| formula | system | theory | remark | average high-frequency dielectric constant ε_∞ |
|---|---|---|---|---|
| polar o-Hf0.5Zr0.5O2 co-doped on the cation sublattice with Ca (6.25%) and Nb (12.5%) | zero stress, one Hf13Zr13Nb4Ca2O64 special quasirandom structure (SQS) | HSE06 hybrid DFT | not checked against measurements | 4.64 |
| orthorhombic Pca2_1 ZrO2 with La and Ti on 6.25% and 3.12% of the cation sites and compensating V_O on 1.56% of the O sites | zero stress, one Zr29La2TiO63 special quasirandom structure (SQS) | r2SCAN meta-GGA | not checked against measurements | 5.03 |